crystal	space group	case	method	calculated electronic band gap [eV]
Rb4KNaAu2O2	P4/mmm	-1.5% (001) biaxial strain	HSE03	1.08